WMoReS9 (space group P3m1) was studied in PBE (remark: doubtful), where its density of states within about 0.4 eV of the Fermi energy equals 0.542 states/eV per atom.